First-principles data

Q: What does HSE06 give for a (0001) film of BaMo3Te3 (about 11 Å thick, with Ca for the outermost Ba)?
A: The work function φ is 3.5 eV.